1. As2Bi4S3 (P-3m1), hydrogen interstitial: r²SCAN+rVV10, against HSE06's band edges defect formation energy of interstitial hydrogen in the +1 charge state for E_F at the top of the valence band 0.21 eV
2. cinnabar-type HgSe (P3_221), hydrogen interstitial: the study of a defect (r²SCAN+rVV10, against HSE06's band edges) defect formation energy of interstitial hydrogen in the +1 charge state for E_F at the top of the valence band 0.44 eV, formation energy of the defect with the Fermi level at mid-gap, under growth conditions that favour it 1.16 eV
3. As2PtRb2 (Cmcm), hydrogen interstitial: r²SCAN, against HSE06's band edges defect formation energy of interstitial hydrogen in the +1 charge state for E_F at the top of the valence band 0.45 eV
4. K3InSb2 (Ibam), interstitial H: r²SCAN+rVV10, against HSE06's band edges defect formation energy of interstitial hydrogen in the +1 charge state for E_F at the top of the valence band 0.56 eV